Simulation summary

[r2SCAN] orthorhombic In2AlP3 (space group Imm2): shear modulus G = 39 GPa, Young modulus = 101 GPa
[r2SCAN+rVV10] MgIn2S4 (space group Fd-3m): shear modulus G = 27 GPa, Young modulus = 73 GPa
[r2SCAN] rhombohedral Ca3In(BO3)3 (space group R-3): shear modulus G = 32 GPa, Young modulus = 83 GPa
[r2SCAN] NaLi2Cu3As2 (space group R-3m): shear modulus G = 27.9 GPa, Young modulus = 69 GPa
[r2SCAN+U] monoclinic Na2CrF4 (space group P21/c): shear modulus G = 24 GPa, Young modulus = 61 GPa
[r2SCAN] trigonal YHf2N3 (space group P-3m1): shear modulus G = 169.6 GPa, Young modulus = 412 GPa
[r2SCAN] cubic HfMnFe4 (space group F-43m): shear modulus G = 78 GPa, Young modulus = 197 GPa
[r2SCAN] V3CAs (space group Cmcm): shear modulus G = 87 GPa, Young modulus = 229 GPa
[r2SCAN] YHf2N (space group Cmmm): shear modulus G = 67 GPa, Young modulus = 168 GPa
[r2SCAN] hexagonal Sr2ZnSn3 (space group P63/mmc): shear modulus G = 28 GPa, Young modulus = 68 GPa
[r2SCAN+U] tetragonal GaCrTeO6 (space group P42nm): shear modulus G = 117 GPa, Young modulus = 297 GPa
[r2SCAN+U] monoclinic Mg5VO6 (space group P2/m): shear modulus G = 130 GPa, Young modulus = 310 GPa
[r2SCAN] orthorhombic HfTa5Mo6 (space group Immm): shear modulus G = 63 GPa, Young modulus = 172 GPa
[r2SCAN+rVV10] orthorhombic Cd3MnTe4 (space group Pmm2): shear modulus G = 13 GPa, Young modulus = 36 GPa
[r2SCAN] ZrFeCo (space group Imma): shear modulus G = 68 GPa, Young modulus = 176 GPa
[r2SCAN+U] rhombohedral LaCuO3 (space group R-3c): shear modulus G = 71 GPa, Young modulus = 187 GPa
[r2SCAN] cubic FeCo7 (space group Im-3m): shear modulus G = 105 GPa, Young modulus = 269 GPa
[r2SCAN+rVV10] tetragonal YMgSb (space group I4/mmm): shear modulus G = 39.4 GPa, Young modulus = 99 GPa
[r2SCAN] tetragonal AgCuCdSiS4 (space group I-4): shear modulus G = 23 GPa, Young modulus = 63 GPa
[r2SCAN] orthorhombic LiCu2O2 (space group Pnma): shear modulus G = 48 GPa, Young modulus = 124 GPa
[r2SCAN] hexagonal Ta3GaC2 (space group P63/mmc): shear modulus G = 160 GPa, Young modulus = 394 GPa
[r2SCAN] HfCuSiAs (space group P4/nmm): shear modulus G = 81 GPa, Young modulus = 203 GPa
[r2SCAN] tetragonal Mn2Ga5 (space group P4/mbm): shear modulus G = 60 GPa, Young modulus = 145 GPa
[r2SCAN] monoclinic Ag4CdGe2S7 (space group Cc): shear modulus G = 15 GPa, Young modulus = 41 GPa
[PBEsol] CrB-type ThPt: shear modulus G = 28 GPa, Young modulus = 79 GPa
[r2SCAN] cubic WMo (space group Fd-3m): shear modulus G = 145 GPa, Young modulus = 375 GPa
[r2SCAN+U] rhombohedral Mn2FeTaO6 (space group R3): shear modulus G = 64 GPa, Young modulus = 171 GPa
[r2SCAN] hexagonal ZrMn6GaGe5 (space group P-6m2): shear modulus G = 104 GPa, Young modulus = 251 GPa
[r2SCAN] Cu2InSe2S (space group Cmc21): shear modulus G = 21 GPa, Young modulus = 57.1 GPa
[r2SCAN] tetragonal Pd5InSi (space group P4/mmm): shear modulus G = 58 GPa, Young modulus = 157 GPa
[r2SCAN] hexagonal Hf2CSb (space group P63/mmc): shear modulus G = 62 GPa, Young modulus = 165 GPa
[r2SCAN+rVV10] monoclinic MgB2O4 (space group C2/c): shear modulus G = 108 GPa, Young modulus = 269 GPa